GeC₄ (R3m) / GGA-PBE / formation energy per atom 0.79 eV/atom
TiWO₅ (Pm), +1% (001) biaxial strain / r²SCAN / theoretical band gap E_g 1.65 eV
cubic Rb₂SnBr₆, fixed K₂SnBr₆ cell / GGA-PBE / Voigt-Reuss-Hill Poisson ratio ν_VRH 0.294 / polycrystalline P-wave velocity 2.311 km s⁻¹ / speed of sound (shear waves, polycrystal) 1.248 km s⁻¹ / θ_D from elastic constants 125.9 K
YScN₂ (P4/mmm) / LDA / single-crystal elastic constant C44 146.4 GPa / Voigt-Reuss-Hill Poisson ratio ν_VRH 0.200 / polycrystalline P-wave velocity 8.605 km s⁻¹ / speed of sound (shear waves, polycrystal) 5.269 km s⁻¹ / θ_D from elastic constants 747.0 K